At the MACE-MPA-0 (machine-learned potential) level, CdHgSTe (space group R3m) (remark: without LO-TO splitting) shows a highest optical phonon frequency at Γ of 222 cm^-1. At the optB88-vdW level, HfPtS2Se2 (space group Pm) (remark: without LO-TO splitting) shows a highest optical phonon frequency at Γ of 321 cm^-1. According to PET-OMAD-S (machine-learned potential), GaVC2 (space group P63mc) (remark: without LO-TO splitting) has a highest optical phonon frequency at Γ of 841 cm^-1. At the PET-OMat-S+D3(BJ) (machine-learned potential) level, Cd2AsBr (space group R3m) (remark: without LO-TO splitting) shows a highest optical phonon frequency at Γ of 212 cm^-1. At the SevenNet-l3i5 (machine-learned potential) level, copper aluminum ditelluride (space group R-3m) (remark: without LO-TO splitting) shows a highest optical phonon frequency at Γ of 238 cm^-1. According to PBEsol, In3Al2P2As3 (space group Cm) (remark: without LO-TO splitting) has a highest optical phonon frequency at Γ of 412 cm^-1. According to PET-OMAD-S+D3(BJ) (machine-learned potential), Sn3Se5S (space group R3) (remark: without LO-TO splitting) has a highest optical phonon frequency at Γ of 277 cm^-1. According to PET-OMAD-S+D3(BJ) (machine-learned potential), CdZnCl2Br2 (space group Cm) (remark: without LO-TO splitting) has a highest optical phonon frequency at Γ of 238 cm^-1. According to PBE, SnSiC2 (space group P3m1) (remark: without LO-TO splitting) has a highest optical phonon frequency at Γ of 826 cm^-1. According to PET-MAD-S 1.6 (machine-learned potential), Hf2Zr2C3N (space group R-3m) (remark: without LO-TO splitting) has a highest optical phonon frequency at Γ of 648 cm^-1. According to PET-OMat-S (machine-learned potential), MnFeCo (space group P3m1) (remark: without LO-TO splitting) has a highest optical phonon frequency at Γ of 293 cm^-1. At the MACE-MPA-0+D3(BJ) (machine-learned potential) level, InGaSe2 (space group Pmn21) (remark: without LO-TO splitting) shows a highest optical phonon frequency at Γ of 262 cm^-1. At the MACE-MPA-0 (machine-learned potential) level, CoPdGe2 (space group P21) (remark: without LO-TO splitting) shows a highest optical phonon frequency at Γ of 244 cm^-1. At the MACE-MPA-0+D3(BJ) (machine-learned potential) level, YSc2N3 (space group Immm) (remark: without LO-TO splitting) shows a highest optical phonon frequency at Γ of 557 cm^-1. According to PET-OMat-S (machine-learned potential), AuCuSn2 (space group Imm2) (remark: without LO-TO splitting) has a highest optical phonon frequency at Γ of 213 cm^-1. At the PET-OMAD-S+D3(BJ) (machine-learned potential) level, Hf2Zr3S10 (space group C2/m) (remark: without LO-TO splitting) shows a highest optical phonon frequency at Γ of 340 cm^-1. At the PBEsol level, CoCu3 (space group R-3m) (remark: without LO-TO splitting) shows a highest optical phonon frequency at Γ of 278 cm^-1. At the PBEsol level, CaPbTe2 (space group R-3m) (remark: without LO-TO splitting) shows a highest optical phonon frequency at Γ of 176 cm^-1. According to PBEsol, Cd2HgSTe2 (space group Imm2) (remark: without LO-TO splitting) has a highest optical phonon frequency at Γ of 238 cm^-1. At the PET-OMat-S (machine-learned potential) level, Fe2CoNi (space group Cmcm) (remark: without LO-TO splitting) shows a highest optical phonon frequency at Γ of 287 cm^-1. According to Stillinger-Weber (force field), CdHgZn3S5 (space group R3m) (remark: without LO-TO splitting) has a highest optical phonon frequency at Γ of 453 cm^-1. According to PET-MAD-S 1.6+D3(BJ) (machine-learned potential), CsNaF2 (space group R-3m) (remark: without LO-TO splitting) has a highest optical phonon frequency at Γ of 280 cm^-1. At the SevenNet-l3i5 (machine-learned potential) level, Ti3MoN2 (space group Imm2) (remark: without LO-TO splitting) shows a highest optical phonon frequency at Γ of 598 cm^-1. At the PET-OMat-S (machine-learned potential) level, Ga4PAsSb2 (space group Cm) (remark: without LO-TO splitting) shows a highest optical phonon frequency at Γ of 324 cm^-1.